DFT results

Cd substituting for Ga (Cd_Ga) (site 4 of 4) in ordered Ga0.8Al0.2As (No. 160) (substituted fraction x = 1/16) was studied in PBE, where its substitution energy E_sub equals 1.10 eV.
Within PET-OMat-S (machine-learned potential), Se substituting for P in Ga2PAs (P3m1) (1 in 9) is found to have a substitution energy E_sub of 0.02 eV.